Computed values

ilmenite-type lithium metaarsenate(0001) surface (R-3, rhombohedral)
functional: r²SCAN
surface energy: 0.29 J/m2

monoclinic Na2ZnPtO4(10-1) surface (P2/m, monoclinic)
functional: r²SCAN
remark: may be polar
surface energy: 1.18 J/m2

betaII-lithium orthovanadate(230) surface
functional: r2SCAN+rVV10
surface energy: 0.68 J/m2

HfNb3C4 (Cmmm), (010) surface
functional: r²SCAN
surface energy: 1.60 J/m2

hexagonal Sc2Fe3Al(11-21) surface (P6_3/mmc, hexagonal)
functional: r²SCAN
surface energy: 1.98 J/m2

trigonal dititanium carbide(0001) surface (R-3m, rhombohedral)
functional: r²SCAN
surface energy: 1.97 J/m2

Sc2MgSi2 (P4/mbm), (210) surface
functional: r²SCAN
surface energy: 1.57 J/m2

orthorhombic Ca2BiO2(AsO4) (Cmc2_1, orthorhombic), (130)-oriented surface
functional: r²SCAN
surface energy: 0.62 J/m2

Li6Au (Cmcm), (110) surface
functional: r²SCAN
surface energy: 0.50 J/m2

cubic Cs2NaSbCl6(110) surface
functional: r2SCAN+rVV10
surface energy: 0.28 J/m2

ThSiO4 (I41/amd), (310) surface
functional: r²SCAN
surface energy: 1.12 J/m2

Cd2SeS (R3m), (01-18) surface
functional: r2SCAN+rVV10
surface energy: 0.52 J/m2

monoclinic Sr2AgTaO6(001) surface (P2_1/m, monoclinic)
functional: r²SCAN
remark: may be polar
surface energy: 0.96 J/m2

cubic lanthana(110) surface
functional: r²SCAN
surface energy: 0.92 J/m2

monoclinic K2LiVO4(111) surface (C2/m, monoclinic)
functional: r²SCAN
surface energy: 0.39 J/m2

monoclinic Ca2AgTaO6(12-1) surface (P2_1/m, monoclinic)
functional: r²SCAN
surface energy: 1.04 J/m2

Ca4MgAl2Si3O14 (P1), (100) surface
functional: r²SCAN
surface energy: 1.13 J/m2

Sr3AgZn (P21/m), (001) surface
functional: r²SCAN
surface energy: 0.46 J/m2

CaGa2GeN4 (I-42m), (102) surface
functional: r²SCAN
surface energy: 1.49 J/m2

cubic AgAl5S8(100) surface (F-43m, cubic)
functional: r2SCAN+rVV10
surface energy: 0.58 J/m2

orthorhombic Sr2CaWO6(101) surface (Pmmn, orthorhombic)
functional: r²SCAN
remark: perhaps lowered by a distortion
surface energy: 0.88 J/m2

rhombohedral RbCd4P3(10-14) surface (R-3m, rhombohedral)
functional: r2SCAN+rVV10
surface energy: 0.50 J/m2

Ti6BN3 (P21/m), (20-1) surface
functional: r²SCAN
surface energy: 2.00 J/m2

Cd4TeSe2S (I-42m), (001) surface
functional: r2SCAN+rVV10
surface energy: 0.56 J/m2